Computed values

tetragonal Cu<sub>2</sub>ZnGeTe<sub>4</sub> (I-4), Nb-for-Cu substitution (NbCu) (site 2 of 2), substituted fraction x = 1/8 by r2SCAN+D3(BJ) (remark: doubtful: the moment doesn't fit the electron count, so bands are partly filled on this k-mesh) → net spin magnetisation per cell 0.963 Bohr magnetons, largest single-site spin moment (m<sub>max</sub>) 0.932 Bohr magnetons
tetragonal AgCu<sub>2</sub>Cl<sub>4</sub> (P-42m), Cd-for-Cu substitution (CdCu), substituted fraction x = 1/8 by GGA-PBEsol (remark: doubtful) → net spin magnetisation per cell 1.924 Bohr magnetons
cubic Mg<sub>6</sub>TiO<sub>8</sub> (Fm-3m), Na-for-Mg substitution (NaMg), substituted fraction x = 1/24 by r2SCAN+rVV10 → net spin magnetisation per cell 1 Bohr magnetons, largest single-site spin moment (m<sub>max</sub>) 0.079 Bohr magnetons
ilmenite magnesium metatitanate, Cu-for-Ti substitution (CuTi), doped with 7.14% copper by HSE → net spin magnetisation per cell 1 Bohr magnetons
MnTeMoO6, S substituting for O (3-fold site) in a sheet, 1 in 24 by optPBE-vdW (remark: not the ground state) → net spin magnetisation per cell 20 Bohr magnetons, largest single-site spin moment (m<sub>max</sub>) 4.442 Bohr magnetons
tetragonal ordered Mg<sub>0.5</sub>Zn<sub>0.5</sub>S (P-4m2), As-for-S substitution (AsS), substituted fraction x = 1/16 by r²SCAN → net spin magnetisation per cell 1 Bohr magnetons, largest single-site spin moment (m<sub>max</sub>) 0.379 Bohr magnetons
trigonal Cd<sub>5</sub>ZnSe<sub>3</sub>Te<sub>3</sub> (P3m1), Bi-for-Te substitution (BiTe) (site 2 of 3), substituted fraction x = 1/9 by r2SCAN+D4 (remark: doubtful) → net spin magnetisation per cell 0.429 Bohr magnetons, largest single-site spin moment (m<sub>max</sub>) 0.090 Bohr magnetons
rhombohedral potassium dichloroiodate(I) (R-3m), neutral I self-interstitial (I<sub>i</sub>), 28-atom supercell by TASK → net spin magnetisation per cell 1 Bohr magnetons, largest single-site spin moment (m<sub>max</sub>) 0.422 Bohr magnetons
monoclinic Tl<sub>2</sub>PdHg<sub>2</sub>Cl<sub>8</sub> (C2/m), Cd-for-Tl substitution (CdTl), substituted fraction x = 1/4 by r²SCAN (remark: doubtful) → net spin magnetisation per cell 0.996 Bohr magnetons, largest single-site spin moment (m<sub>max</sub>) 0.500 Bohr magnetons
triclinic Sr<sub>4</sub>Hf<sub>3</sub>TiO<sub>12</sub> (P-1), F-for-O substitution (FO) (site 5 of 6), substituted fraction x = 1/24 by N12 (remark: doubtful: the moment doesn't fit the electron count, so bands are partly filled on this k-mesh) → net spin magnetisation per cell 0.732 Bohr magnetons, largest single-site spin moment (m<sub>max</sub>) 0.271 Bohr magnetons
monoclinic LaCoN<sub>3</sub> (C2/m), neutral Co-site vacancy (VCo), 30-atom supercell by GGA-PBEsol → net spin magnetisation per cell 1 Bohr magnetons, largest single-site spin moment (m<sub>max</sub>) 0.742 Bohr magnetons
rhombohedral thallium tin trichloride (R3c), In-for-Sn substitution (InSn), substituted fraction x = 1/6 by GGA-PBEsol (remark: doubtful: the moment doesn't fit the electron count, so bands are partly filled on this k-mesh) → net spin magnetisation per cell 0.556 Bohr magnetons, largest single-site spin moment (m<sub>max</sub>) 0.165 Bohr magnetons
triclinic CrVP<sub>2</sub>O<sub>8</sub>F<sub>2</sub> (P-1), neutral Cr-on-P antisite defect (Cr<sub>P</sub>), 28-atom supercell by MGGAC → net spin magnetisation per cell 7 Bohr magnetons, largest single-site spin moment (m<sub>max</sub>) 2.806 Bohr magnetons
wolframite-type scandium niobate (P2/c), Ca-for-Sc substitution (CaSc), substituted fraction x = 1/4 by r2SCAN+D3(BJ) → net spin magnetisation per cell 1 Bohr magnetons, largest single-site spin moment (m<sub>max</sub>) 0.108 Bohr magnetons
trigonal CsCrVCl<sub>6</sub> (P312), neutral Li at an interstitial site (Li<sub>i</sub>), 27-atom supercell by WC → net spin magnetisation per cell 19 Bohr magnetons, largest single-site spin moment (m<sub>max</sub>) 3.320 Bohr magnetons
rhombohedral Y<sub>6</sub>RuO<sub>12</sub> (R-3), neutral O-site vacancy (VO) (next to 1 Ru), 38-atom supercell by HSE → net spin magnetisation per cell 6 Bohr magnetons, largest single-site spin moment (m<sub>max</sub>) 1.940 Bohr magnetons